We ran HISS on Zn on Hf's site near the interface of amorphous HfO2 on amorphous InGaZn4O7 (1.9 Å into the amorphous HfO2 from interface 2, at a site bonded to 8 O) (remark: one site in one model; shallow levels aren't counted; includes a wider rearrangement of the stack) and found that its equilibrium trap charge state with E_F at E_v of a-InGaZn₄O₇ is 0.00 e and its equilibrium charge state at E_F = E_C in a-InGaZn₄O₇ is -2 e.